r2SCAN predicts that Ba on Hf's site next to S on O's site in monoclinic HfO2 [P21/c] (charge -2, on the O site with 3 Hf at 2.04 to 2.14 Å, atom: Hf with 6 O at 2.02 to 2.25 Å and 1 S at 2.44 Å, 2.4 Å from the defect) has a QTAIM atomic charge of Hf in the ground state of 2.52 e and a shift in the QTAIM atomic charge of Hf from its value in the defect-free crystal of -0.13 e.
HISS gives a Ga dangling bond (backed by three As) near the interface of Al2O3 on In0.5Ga0.5As(110) (1.2 Å into the In0.5Ga0.5As from interface 1, the upper (110) face of In0.5Ga0.5As against Al2O3, total charge +1, reaction: Ga-H + H on an anion → bare Ga + H2) (remark: one path at one site in one model; an end point may not be fully relaxed; not checked against measurements) a forward barrier height of 1.43 eV.
PBEsol on HSE06 geometries predicts that a pair made of the Ga vacancy and a Si-for-Ga substitution in GaP (gallium(III) phosphide) (defect charge 0, total spin 1, approximate point group Cs) (remark: such values missed their lab check; not corrected for spin contamination) has a spin-spin contribution to the zero-field splitting D of -630 MHz and a magnitude of the transverse zero-field splitting from dipolar spin-spin coupling alone of 153 MHz.
rev-vdW-DF2 gives the band of the Si-N stretch of NH2 bonded to Hf and Si (one mode per cell) at the reacting site after the step N-H* + HfCl4 → N-HfCl3* + HCl on amorphous Si₃N₄ surface terminated with 4.3 NH₂ and 4.3 NH groups per nm² (simulation cell of 1.2 nm²) (remark: not checked against measurements; one small patch, and a learned potential made the glass; the product may have lower forms) an IR intensity per cell with the field normal to the surface of 5.0 km/mol.
BEEF-vdW + harmonic transition-state theory on rescaled rev-vdW-DF2 geometries and vibrations gives O migration toward the interior of RhAl at its Al/Rh-terminated (110) facet (1.3 × 10¹⁴ O atoms/cm², from the preferred adsorption site to the preferred site up to 2.15 Å below the surface) (remark: not checked against measurements) a log10 of the rate coefficient in 1/s at 200 °C of -23.5, a log10 of the rate coefficient in 1/s at 300 °C of -17.2 and a log10 of the rate coefficient in 1/s at 400 °C of -12.7.
rev-vdW-DF2 predicts that SiH₄(ad) → SiH₃(ad) + H(ad) on NiSi(111) (Ni/Si-terminated) with dmap precoverage 1.9 nm⁻² (1.54 nm² cell, dmap: 1-dimethylamino-2-propoxide) (remark: this method missed its lab check on clean surfaces' barriers; an adsorbed state may be short-lived; the layer has a lower arrangement that the search missed) has an activation energy from the adsorbed reactant of 0.40 eV.
r2SCAN gives a Ga atom (bonded to 5 O; 2.84 Å from the defect) at interstitial H (charge -1; as a hydroxyl; nearest metals Ga at 2.5 Å, Ga at 2.8 Å, Ga at 2.8 Å, Ga at 2.8 Å and Zn at 3.2 Å) in amorphous Ga-Zn oxide (Ga:Zn = 5:1) (remark: such values missed their lab check; a learned potential made the glass; metals trap two of the electrons) a ⁷¹Ga quadrupole coupling constant (C_Q) of 7.2 MHz and a η (EFG) of 0.79.
LAK ΔSCF on r2SCAN geometries predicts that an O atom (of a hydroxyl; neighbours Zn at 2.01 Å (which has 4 O), Zn at 2.02 Å (4 O), Zn at 2.03 Å (3 O); H at 0.987 Å; 0.99 Å from the defect) at interstitial H (charge -1; as a hydroxyl; nearest metals Zn at 2.4 Å, Zn at 2.4 Å, Zn at 2.5 Å, Zn at 2.8 Å and In at 2.9 Å) in In-Ga-Zn oxide (amorphous, 1:1:2 metal atomic ratio) (remark: a learned potential made the glass; it may ionize in a larger cell; metals trap two of the electrons, and in HSE06 such forms are almost never as stable as charge +1; includes a lasting rearrangement of the glass; without the cell's charged background, about 0.2 eV higher per unit of positive charge) has a ΔBE(O 1s) relative to the O mean in the defect-free film of 1.70 eV.
HSE06 ΔSCF on r2SCAN geometries gives an O atom (of a hydroxyl; neighbours In at 2.21 Å (which has 6 O), In at 2.22 Å (5 O), In at 2.55 Å (4 O); H at 0.969 Å; 0.97 Å from the defect) at interstitial H (charge -1; as a hydroxyl; nearest metals In at 2.6 Å, Ga at 2.6 Å, In at 2.6 Å, In at 2.6 Å and Ga at 2.9 Å) in In-Ga-Zn oxide (amorphous, 3:2:1 metal atomic ratio) (remark: a learned potential made the glass; it may ionize in a larger cell; metals trap two of the electrons, and in HSE06 such forms are almost never as stable as charge +1; without the cell's charged background, about 0.2 eV higher per unit of positive charge) a ΔBE(O 1s) relative to the O mean in the defect-free film of 0.87 eV.
r2SCAN predicts that an O atom (bonded to 3 In and 1 Zn; 2.80 Å from the defect) at an O vacancy holding two H (charge 0; as two H on metals; the missing O was bonded to 3 In; nearest metals In at 2.0 Å, In at 2.3 Å, In at 2.5 Å, Zn at 2.9 Å and In at 3.4 Å) in amorphous In-Zn mixed oxide with a molar In-to-Zn ratio of 5:1 (remark: such values missed their lab check; a learned potential made the glass) has a NQCC C_Q for ¹⁷O of 2.81 MHz and a η (EFG) of 0.65.
LAK with a full core hole on r2SCAN geometries predicts that an O atom (neighbours In at 2.10 Å (which has 5 O), In at 2.12 Å (5 O), In at 2.25 Å (6 O), In at 2.41 Å (6 O)) in In-Ga-Zn oxide (amorphous, 2:1:1 metal atomic ratio) (no defects, quench #5, broadening = 1 eV, energy calibrated to expt. ZnO peak) (remark: such values missed their lab check; a learned potential made the glass) has a X-ray absorption onset E_onset at the O K edge (0.25 Mb criterion) of 531.74 eV, an intensity-weighted mean energy of the O K-edge absorption (528–548 eV) of 537.91 eV, an O K-edge XAS peak position (1st of 2 peaks) of 533.7 eV and a photon energy of O K-edge absorption peak 2 of 2 of 538.6 eV.
r2SCAN+rVV10 predicts that the etch step (*O)SiF3 + HCl(g) → *OH + SiClF3(g) (HCl breaking the last Si-O back bond; once the site has reacted with 2 HF) on α-quartz SiO₂(101̄0) surface with 7.6 vicinal Si-OH groups per nm² (in-plane cell area of 1.31 nm²) has a ΔZPE‡ (relative to the adsorbed state) of 0.05 eV, a ZPE correction to the transition-state energy relative to the separated reactants of 0.12 eV, a zero-point energy correction to the adsorption energy prior to reaction of 0.06 eV and a zero-point vibrational energy (ZPVE) correction to the reaction energy, with reactants and products at infinite separation of 0.11 eV.
r2SCAN gives Cu on Al's site in InAl3P4 [P-43m] (an ordered alloy) (remark: this charge state isn't settled) a shortest Cu–P separation, defect charge +1 of 2.30 Å and a displacement of Cu from the lattice site in charge state +1 of 0.05 Å.
r2SCAN ΔSCF predicts that a pair made of a substitutional S atom and a substitutional Mg atom in C (carbon) [Fd3̄m] (charge 0, atom: S with 3 C at 1.74 Å and 1 Mg at 2.15 Å, part of the defect) (remark: such values missed their lab check, which had only other elements; one k-point can split like atoms by about 0.3 eV) has a S 2p BE shift referenced to the sulfur-on-carbon defect with charge +2 of -4.71 eV, an initial-state contribution to the S 2p core-level shift relative to substitutional S on the C site in charge state +2 of -4.68 eV and a S 2p XPS shift due to final-state effects (referenced to sulfur substituting for carbon in the +2 charge state) of -0.03 eV.
HSE06 gives a pair made of an O-for-N substitution and a Mn-for-Ga substitution in GaN (gallium(III) nitride) (global-minimum configuration found for each charge state) (remark: not checked against measurements) a thermodynamic transition level ε(+1/0) relative to the valence band maximum at a hydrostatic volumetric strain of -1.5% of 1.125 eV, a thermodynamic transition level ε(+1/0) relative to the valence band maximum at a hydrostatic volumetric strain of +1.5% of 1.046 eV, an ε(+1/0) − E_VBM at -2% biaxial (001) strain of 0.980 eV, an ε(+1/0) − E_VBM at +2% biaxial (001) strain of 1.040 eV, a (+1/0) charge transition level above the VBM at -1% strain under uniaxial stress along [100], most favorable defect orientation of 1.033 eV and a (+1/0) charge transition level above the VBM at +1% strain under uniaxial stress along [100], most favorable defect orientation of 1.075 eV.
r2SCAN on r2SCAN+rVV10 geometries gives a surface W atom (bonded to H and 10 W, and to 2 C of the adsorbate; 0.1 Å above the adsorbate-free surface's top heavy atom) beside intact adsorbed (2,4-dimethylpentadienyl)(ethylcyclopentadienyl)ruthenium on W(110) (clean surface) (θ = 0.88 nm⁻²) (remark: partly dissociated, with a bond stretched by over 18%) an atoms-in-molecules (AIM) charge on W in the ground state of 0.27 e and a Bader charge of W with the core hole (hole charge included) of -0.29 e.
G0W0@r2SCAN + r2SCAN relaxation energies predicts that a Se-for-O substitution in magnesium aluminum oxide spinel [Fd3̄m] (remark: the host's gap may be too narrow; not converged with the cell's size; not checked against measurements) has a (1+/0) charge transition level above the VBM of 2.81 eV.
PBEsol on HSE06 geometries gives Zr on Al's site next to a vacancy of Al in wurtzite AlN [P63mc] (charge +1, spin 3/2, about Cs symmetry, nucleus: Al with 4 N at 1.87 to 1.88 Å, 1.87 Å from the atom with the most spin, mean of 2 alike) (remark: the ground state is unsure; the isotropic part lacks core polarization) a ²⁷Al Fermi contact coupling A_iso of -8.25 MHz and an axial part b of the aluminum-27 hyperfine interaction (A∥ = A_iso + 2b) of 0.36 MHz.
PBEsol on HSE06 geometries gives a Re-for-Ga substitution in beta-gallium(III) oxide [C2/m] (charge +2, spin 1, on the Ga site with 6 O at a mean 2.00 Å, about C1 symmetry, nucleus: Ga with 6 O at 1.90 to 2.18 Å, 3.14 Å from the atom with the most spin) (remark: the isotropic part lacks core polarization) a ⁶⁹Ga isotropic hyperfine coupling of 96.0 MHz and an axial hyperfine coupling constant b of ⁶⁹Ga (with A∥ = a + 2b) of 2.27 MHz.
harmonic transition-state theory on RPBE//rev-vdW-DF2 predicts that the reaction Si2Cl6* → 2 SiCl3* on Co/Si-terminated CoSi(100) precovered with 1.9 (Cp) per nm² (A = 1.56 nm²) (remark: the barrier may be far too high, as the path may not begin at the reactant's lowest pose; may be too fast, as any rise to the separated fragments isn't counted; the reactant is unbound in this method, so this means little) has a log10 of the forward rate constant in s⁻¹ at 200 °C of -9.3, a log10 of the forward rate constant in s⁻¹ at 300 °C of -5.5 and a log10 of the forward rate constant in s⁻¹ at 400 °C of -2.8.
r2SCAN predicts that a vacancy of Ga in zinc-blende GaSb [F-43m] (in its lowest form at each charge) (remark: not checked against measurements) has an elastic dipole P at charge -3, Fermi level at the valence band maximum, with Pij = P δij (positive for expansion of the host) of -6.8 eV.
r2SCAN ΔSCF predicts that an O atom (neighbours Zn at 1.91 Å (which has 4 O), In at 2.12 Å (5 O), In at 2.13 Å (6 O), In at 2.52 Å (4 O); 3.52 Å from the defect) at an O vacancy holding one H (charge -1; as H on metal; the missing O was bonded to 3 In; nearest metals In at 2.1 Å, In at 2.2 Å, In at 2.3 Å, Zn at 3.1 Å and Zn at 3.2 Å) in amorphous In-Zn oxide (In:Zn = 1:1) (remark: not checked against measurements; a learned potential made the glass; it may ionize in a larger cell; metals trap two of the electrons, and in HSE06 such forms are almost never as stable as charge +1; without the cell's charged background, about 0.2 eV higher per unit of positive charge) has a ΔBE(O 1s) relative to the O mean in the defect-free film of -0.33 eV.
r2SCAN gives an O atom (bonded to 1 In and 2 Ga; 2.23 Å from the defect) at an O vacancy with one H 2.7 Å away (charge -1; as H on metal; the missing O was bonded to 1 In and 2 Ga; the metals nearest to the vacant site are Ga at 0.8 Å, In at 2.3 Å, Ga at 2.8 Å, Ga at 3.2 Å and Ga at 3.5 Å) in amorphous In-Ga mixed oxide with a molar In-to-Ga ratio of 1:2 (remark: such values missed their lab check; a learned potential made the glass; metals trap two of the electrons, and in HSE06 such forms are almost never as stable as charge +1) a NQCC C_Q for ¹⁷O of 5.56 MHz and a η (EFG) of 0.39.
r2SCAN gives one extra Y atom in organosilicate glass (SiCOH) with a 1:1 methyl:Si ratio (for q = 0, averaged over cells with only the lowest-energy site of each counted) (remark: not checked against measurements; the glass is a bond-switching model) a solution energy with respect to elemental bulk Y of 0.90 eV and a solution energy with a gas-phase Y atom as reference of -3.21 eV.